DFT results

Formula, Space group, System, Theory, Theoretical bandgap [eV]
Ag4CuIn, P4/mmm, "(110) surface, 8.4 Å film", HSE, 0.00
In3Sb2, P-3m1, "(10-10) surface, 4.2 Å film", r²SCAN+SOC, 0.00